## HfTaMoNb2C5 (Imm2, No. 44)
PW91 results
N(E) within ~0.4 eV of EF: 0.383 states/eV per atom

## HfTaCr4N6 (P3m1, No. 156)
r2SCAN results
remark: not the ground state
N(E) within ~0.4 eV of EF: 0.385 states/eV per atom
spin polarisation near the Fermi level: 25.34 %
largest on-site spin moment: 2.412 μ_B

## PtCuTe2 (P4/mmm, No. 123)
PBE results
N(E) within ~0.4 eV of EF: 0.539 states/eV per atom

## CuPt-ordered InGaSb2 (R3m), S substituting for Sb (next to 3 Ga and 1 In), 1 in 14
LDA results
remark: doubtful
N(E) within ~0.4 eV of EF: 0.127 states/eV per atom

## hcp Ru (P63/mmc)
rev-vdW-DF2 results
N(E) within ~0.4 eV of EF: 0.757 states/eV per atom

## Ag6ZnIn (P4/mmm, No. 123)
PBEsol results
N(E) within ~0.4 eV of EF: 0.301 states/eV per atom

## HfAlN (Pmn21), C substituting for N, 25% C
PBEsol results
N(E) within ~0.4 eV of EF: 0.182 states/eV per atom

## NbWS3Se (P3m1, No. 156), As-on-Se substitution, 25% As-doped
r2SCAN+D3(BJ) results
remark: doubtful
N(E) within ~0.4 eV of EF: 0.502 states/eV per atom

## Ga6PNAs3Sb (Cm, No. 8)
PBE results
N(E) within ~0.4 eV of EF: 0.088 states/eV per atom
mixing enthalpy with respect to Cm Ga6P2As3Sb and Cm Ga6N2As3Sb: -6.303 meV/atom

## MnB2 (P6/mmm, No. 191), neutral missing Mn atom, calculated in a cell of 24 atoms
PBEsol results
N(E) within ~0.4 eV of EF: 0.323 states/eV per atom
spin polarisation near the Fermi level: 18.51 %
total magnetic moment per cell: 3.651 μ_B
largest on-site spin moment: 2.204 μ_B

## Ru2Ir2CuAl3 (I-4m2, No. 119), Ge-on-Al substitution (site 2 of 2), 8.33% Ge-doped
vdW-DF-C09 results
remark: doubtful
N(E) within ~0.4 eV of EF: 0.693 states/eV per atom

## romarchite (SnO), neutral missing Sn atom, calculated in a cell of 32 atoms
PBEsol results
N(E) within ~0.4 eV of EF: 0.123 states/eV per atom

## TaWS3Te (P3m1, No. 156)
optB88-vdW results
remark: doubtful
N(E) within ~0.4 eV of EF: 0.389 states/eV per atom

## Cu3SSe2 (Cmcm, No. 63)
PBEsol results
N(E) within ~0.4 eV of EF: 0.366 states/eV per atom

## LiIrGa2 (Fm-3m), Ge substituting for Ga, 1 in 16
PBEsol results
N(E) within ~0.4 eV of EF: 0.384 states/eV per atom

## Ti4GeSi7 (C2), Al substituting for Si (site 4 of 5), 14.3% Al
PBE results
N(E) within ~0.4 eV of EF: 0.455 states/eV per atom